BiAtBr4 (C2/c) | r2SCAN+rVV10 | occupied Br 4p band centre relative to the VBM -2.31 eV
C8H8CuN2O6 (P21/c) | r2SCAN+rVV10 | mean atoms-in-molecules (AIM) basin volume for N 21.3 Å3 | mean atoms-in-molecules (AIM) basin volume for H 4.7 Å3 | mean atoms-in-molecules (AIM) basin volume for Cu 9.5 Å3 | mean atoms-in-molecules (AIM) basin volume for C 7.4 Å3 | mean atoms-in-molecules (AIM) basin volume for O 15.3 Å3
AgS6Sb3 (P21/m, monoclinic) | HSE06 | calculated band-gap energy 0.00 eV
Mg3O16V8Zn (C2, monoclinic) | r2SCAN+U | shear modulus 71.0 GPa | tensile modulus 188 GPa | Poisson's ratio 0.33 | crystal density 4.45 g/cc | bulk modulus of elasticity 179 GPa | universal anisotropy 0.32
Y6AgAl2 (Immm) | r2SCAN | C44 24.5 GPa | C55 30.6 GPa | C66 43.8 GPa
Cl4HgMn (R-3m, rhombohedral) | r2SCAN with spin–orbit coupling | MAE per unit volume -0.15 MJ/m³ | magnetocrystalline energy -0.13 meV per magnetic atom | magnetization due to electron spin 0.40 T
FePd3Pt2 (P21/m, monoclinic) | r2SCAN | average partial charge on iron by Bader partitioning 0.87 e | average partial charge on palladium by Bader partitioning -0.05 e | average partial charge on platinum by Bader partitioning -0.35 e
Ag2AlCa6 (Immm, orthorhombic) | r2SCAN | Ag 4d orbital occupancy per atom 9.9 | centroid of the occupied Ag 4d PDOS (EF = 0) -5.19 eV | Al 3p orbital occupancy per atom 3.6 | centroid of the occupied Al 3p PDOS (EF = 0) -1.06 eV
Cu6GaSc12 (Im-3, cubic) | r2SCAN | average partial charge on scandium by Bader partitioning 1.24 e | average partial charge on copper by Bader partitioning -1.87 e | average partial charge on gallium by Bader partitioning -2.69 e
Au2La3Mg3Pd (P-62m, hexagonal) | r2SCAN | compression modulus 62 GPa
Sc2Pd2Ge (C2/c) | r2SCAN | resistivity–mean free path product along the worst axis 35.5 ×10⁻¹⁶ Ω m²
Sr2Ni4GeSb3 (P-4m2), 121Sb Mössbauer spectrum | r2SCAN | ⟨δ⟩ relative to InSb 1.59 mm/s
Hf2Ni2AlSb (I-42d) | r2SCAN | in-plane electron effective mass m*ab 0.53 m0 | c-axis electron effective mass 0.90 m0
Sr2Au4Sn3Bi (P-4m2) | r2SCAN | volume per atom 26.0 Å³ per atom
InNb12Sn3 (Pmmm, orthorhombic) | r2SCAN | ΔHf -0.18 eV atom⁻¹
CaGaRu (P4/nmm, tetragonal) | r2SCAN | unscreened Drude plasma energy 3.59 eV | lowest principal unscreened plasma frequency 2.72 eV | lowest plasmon energy 11.97 eV | solar absorptance of an opaque sample 57 % | VLT (10 nm film) 30 % | spectral width of the indefinite-permittivity range 0.00 eV
C3Ni3W4Y2 (C2/c, monoclinic) | r2SCAN | mean atoms-in-molecules (AIM) basin volume for Y 13.5 Å3 | mean atoms-in-molecules (AIM) basin volume for W 14.6 Å3 | mean atoms-in-molecules (AIM) basin volume for Ni 15.6 Å3 | mean atoms-in-molecules (AIM) basin volume for C 10.6 Å3
magnetoplumbite-type lead hexaaluminate | r2SCAN | ΔHf -3.17 eV atom⁻¹
BaPdSr2 (Pnna, orthorhombic) | r2SCAN | shortest Sr–Pd distance 3.05 Å | shortest Ba–Pd distance 3.12 Å
Cs2O5V2 (C2/m, monoclinic) | r2SCAN+U | shortest V–O distance 1.66 Å | shortest Cs–O distance 3.03 Å
strontium tellurate (P2/c, monoclinic) | r2SCAN | Te 5s orbital occupancy per atom 0.7 | occupied Te 5s band centre relative to the VBM -9.43 eV | Te 5p orbital occupancy per atom 1.3 | occupied Te 5p band centre relative to the VBM -5.18 eV | O 2p orbital occupancy per atom 5.1 | occupied O 2p band centre relative to the VBM -2.19 eV
CaFeRhAs2 (I-4m2) | r2SCAN | mean atoms-in-molecules (AIM) basin volume for Ca 13.9 Å3 | mean atoms-in-molecules (AIM) basin volume for Fe 13.0 Å3 | mean atoms-in-molecules (AIM) basin volume for Rh 19.4 Å3 | mean atoms-in-molecules (AIM) basin volume for As 22.0 Å3
CoPd2Se2 (Ibam, orthorhombic) | r2SCAN | DOS at EF 0.48 per eV per atom
AcAu2RbSb2 (P-3m1, trigonal) | r2SCAN+rVV10 | zz component of the Rb electric-field-gradient tensor in its principal axis system -1.91 ×10²¹ V/m² | ηQ(Rb) 0.00 | size of the Rb NMR quadrupolar coupling CQ 6.17 MHz | highest-frequency Rb NQR line 3.09 MHz | zz component of the Ac electric-field-gradient tensor in its principal axis system 3.05 ×10²¹ V/m² | ηQ(Ac) 0.00
Br6LiMgSc (P-31c, trigonal) | r2SCAN+rVV10 | calculated band-gap energy 3.31 eV
Ag5Ca (F-43m, cubic) | r2SCAN | NN Ag–Ag separation 2.76 Å | shortest Ca–Ag distance 3.24 Å
AgPdZn14 (P4/mmm, tetragonal) | r2SCAN | zz component of the Pd electric-field-gradient tensor in its principal axis system -1.17 ×10²¹ V/m² | ηQ(Pd) 0.00 | size of the Pd NMR quadrupolar coupling CQ 18.7 MHz | highest-frequency Pd NQR line 5.60 MHz | zz component of the Ag electric-field-gradient tensor in its principal axis system -1.09 ×10²¹ V/m² | ηQ(Ag) 0.00
ScZrZn6 (P-6m2) | r2SCAN | volume per atom 16.0 Å³ per atom
CrS4V (C2, monoclinic) | HSE06 | calculated lowest direct bandgap 0.96 eV
Ag2AsS4Te (P1, triclinic) | r2SCAN+rVV10 | DOS at EF with SOC 0.24 per eV per atom
CsLiSeO3·2H2O (Cm, monoclinic) | r2SCAN | ΔHf -1.36 eV atom⁻¹
thallium tantalum selenide (I-43m, cubic) | r2SCAN with spin–orbit coupling | r2SCAN band gap with spin-orbit coupling 2.02 eV